Calculated properties

| formula | system | theory | remark | result |
|---|---|---|---|---|
| free-standing GeO₂(001) (α-PbO₂-type parent phase, Pbcn, No. 60, thickness of 6 cation layers) | 2×1 slab supercell, top and bottom each binding 2 HF per 46 Å² cell, (hkl) in the 4.3 × 5.3 × 4.8 Å setting | PBEsol on r²SCAN+rVV10 geometries | not checked against measurements; sensitive to the arrangement of H | absolute vacuum-level difference between the two surfaces 0.00 eV |
| freestanding Hf₀.₅Zr₀.₅O₂ membrane with (010) faces and 6 cation layers, derived from the polar oIII polymorph (Pca2_1) | polar c axis, alternating Hf/Zr planes, 2 × (O → NH) per 27 Å² surface cell on each side | PBEsol on r²SCAN+rVV10 geometries | not checked against measurements; sensitive to the arrangement of H | absolute vacuum-level difference between the two surfaces 0.02 eV |
| a free-standing (111) film of 5 cation layers cut from cubic P-43m HfO2 | with 4 H2O taken up on each face per 44 Å² cell | LDA on r²SCAN+rVV10 geometries | not checked against measurements; the film left that phase as it relaxed, and what it became depends on the search; some molecules are loosely bound and turn easily; sensitive to the arrangement of H | absolute vacuum-level difference between the two surfaces 3.21 eV |
| free-standing (0001) film of hexagonal La₂O₃, space group P-3m1, 4 cation layers thick | 2×2 slab supercell, top and bottom each binding 3 NH₃ per 53 Å² cell, (hkl) in the 3.9 × 3.9 × 6.1 Å setting | r²SCAN+rVV10 | not checked against measurements; sensitive to the arrangement of H | absolute vacuum-level difference between the two surfaces 0.01 eV; ionization potential change ΔI compared with the bare slab (bulk valence band top to vacuum level, both faces averaged) -1.80 eV |
| freestanding (010) film of orthorhombic TiO₂ (brookite, space group Pbca) with a thickness of 6 cation layers | 2 adsorbed H₂O per face per 47 Å² surface unit cell, indices based on a 9.2 × 5.4 × 5.1 Å unit cell | r²SCAN+rVV10 | not checked against measurements; sensitive to the arrangement of H | absolute vacuum-level difference between the two surfaces 0.00 eV; ionization potential change ΔI compared with the bare slab (bulk valence band top to vacuum level, both faces averaged) -0.33 eV |
| free-standing 6-cation-layer film of BCT-AlN (P42/mnm) with (100) faces | 2×1 slab supercell, top and bottom each binding 2 H₂O per 33 Å² cell, (hkl) in the 5.3 × 5.3 × 3.1 Å setting | r²SCAN+rVV10 | not checked against measurements; sensitive to the arrangement of H | absolute vacuum-level difference between the two surfaces 0.00 eV; ionization potential change ΔI compared with the bare slab (bulk valence band top to vacuum level, both faces averaged) 0.38 eV |
| freestanding ZrO₂ membrane with (010) faces and 6 cation layers, derived from the polar oIII polymorph (Pca2_1) | polar axis along c, 2 HF adsorbed on each surface per 27 Å² cell | LDA on r²SCAN+rVV10 geometries | not checked against measurements; sensitive to the arrangement of H | absolute vacuum-level difference between the two surfaces 0.00 eV |